We ran r2SCAN+rVV10 on wurtzite AlN containing 33.3 at.% indium relative to total cations ((0001) film, +1% biaxial strain, one Al₃₂In₁₆N₄₈ SQS) (remark: not checked against measurements) and found that its static permittivity perpendicular to c (at fixed strain) is 9.31 and its static permittivity along c (at fixed strain) is 10.66.
When Cu substituting for C in 4H-SiC (space group P6₃mc, #186) (lattice site of multiplicity 2 and Wyckoff letter a, bonded to 4 Si, bond lengths averaging 1.89 Å) is calculated with DD-RSH-CAM (remark: a charge may not be stable; this method missed its lab check on levels), the zero phonon line (electron capture at charge +2) is 1.82 eV, the relaxation energy (electron capture at charge +2) is 0.52 eV, the mean phonon energy (electron capture at charge +2) is 62 meV, the lower bound on the Huang Rhys factor (electron capture at charge +2) is 8.4, the classical barrier to nonradiative capture (electron capture at charge +2) is 0.80 eV and the emission peak if radiative (electron capture at charge +2) is 1.29 eV.
When the aqueous conversion of [NbOF2(OH)(H2O)2] (octahedral, singlet) to [NbOF2(OH)(H2O)3] (pentagonal bipyramidal, singlet) (balanced by liquid water) is calculated with ωB97M-V/SMD//B3LYP-D4 with 12 explicit outer waters and a learned potential's vibrations (remark: not checked against measurements; unsure by about 10 kJ/mol), the standard Gibbs energy change at 25 °C is 30.0 kJ/mol.
We ran transition-state theory on ωB97M-V//r2SCAN+rVV10 on the reaction O-[C3H9Si]* + Mo(NtBu)2(NMe2)2 → O-Mo(NtBu)2(NMe2)* + [C3H9Si]NMe2 (Mo(NtBu)2(NMe2)2 = bis(tert-butylimido)bis(dimethylamido)molybdenum) at a full inhibitor layer of (dimethylamino)trimethylsilane (bound by SiMe3(NMe2) + H* → SiC3H9* + C2H7N; 2.7 per nm²) on amorphous Al₂O₃ surface with an OH density of 7.2 nm⁻² (in-plane cell area 1.11 nm², pressure of the gas 10 Pa) (remark: not checked against measurements; crowded by its periodic images; one patch of a glass that a learned potential made; the slab has a lower form; with estimated vibrations) and found that its log10 of the net rate per site in s⁻¹, ignoring competing reactions (150 °C) is -19.4, its log10 of the net rate per site in s⁻¹, ignoring competing reactions (250 °C) is -16.8 and its log10 of the net rate per site in s⁻¹, ignoring competing reactions (350 °C) is -15.0.
We ran rev-vdW-DF2 on cyclo[C(CH)CHCHCHCH] adsorbed on Si-terminated PtSi(011) (axes b < a < c) (remark: this method missed its lab check) and found that its formation energy (against CH4(g) and H2(g)) is 6.25 eV.
When Mg-doped monoclinic ZrO₂ (P21/c) with Mg on 3.12% of cation sites and charge-compensating vacancies on 1.56% of O sites (in-plane lattice fixed to the polar phase's (111) plane at +2% biaxial strain, most stable orientation of this phase, one Zr₃₁MgO₆₃ special quasirandom structure) is calculated with DFT-PBEsol (remark: not checked against measurements), the shortest edge of the pseudocubic cell is 4.962 Å, the middle edge of the pseudocubic cell is 5.125 Å and the longest edge of the pseudocubic cell is 5.323 Å.
We ran DFT-r2SCAN on In vacancy decorated with 2 H atoms near the amorphous Al₂O₃/amorphous In₃GaZn₂O₈ interface (2.3 angstroms inside the In₃GaZn₂O₈ (amorphous) from interface 1) (remark: one site in one model; one charge is only metastable; the glass itself may hold the carrier; the same calculation in HSE06 missed its lab check) and found that its transition level above valence band of amorphous In3GaZn2O8 (+2/+1) is -0.07 eV.
We ran B2GP-PLYP-D3(BJ)//ωB97X-D3(BJ) on gaseous CaH (name: calcium monohydride) (remark: not checked against measurements) and found that its vertical ionization energy is 5.69 eV, its adiabatic ionization energy is 5.66 eV, its vertical electron affinity is 0.72 eV, its adiabatic electron affinity is 0.77 eV and its anion vertical detachment energy is 0.78 eV.
When InP (space group F-43m) (under a constant hydrostatic pressure of 8 GPa, in tension along [100], other stresses relaxed, stress and strain counted from the hydrostatic state) is calculated with DFT-r2SCAN (remark: not checked against measurements; approximate; only a few wavevectors were tested), the true stress at the first instability (an elastic one) is 16.1 GPa and the engineering tensile strain at the first instability is 18.9 %.
We ran r2SCAN+rVV10 on the band of the bend of GeH bonded to Ge and two Si (4 modes per cell) at the reacting site after the step Cl* + H* → HCl(g) (with one atom from each of two neighbouring top atoms that aren't dimerised (GeH-Cl and GeH-H); each site atom also has an outer H) on otherwise H-terminated Si(001)-2×1 (simulation cell of 2.4 nm²) (remark: the product may have lower forms) and found that its harmonic wavenumber of the band's lowest mode is 540 cm-1 and its harmonic wavenumber of the band's highest mode is 575 cm-1.
When Mn at the coincidence interface of Cu(111) with two sheets of graphene (one solute atom per 0.66 nm², matched at 12:13 surface cells, rotated by 16.1°, graphene strained by -1.5% and -1.5%) is calculated with r2SCAN+rVV10 (remark: not checked against measurements; an idealized interface, with no sites tried inside the graphene), the free-surface segregation energy from a substitutional site in bulk Cu (negative if bound) (solute on the graphene fracture surface) is 3.10 eV.
We ran RPBE//rev-vdW-DF2 on the decomposition of adsorbed Ta(NH)I to adsorbed Ta(NH) and adsorbed I on the nitrogen-terminated (10-11) face of ε-TaN and found that its activation barrier from the adsorbed reactant is 0.53 eV.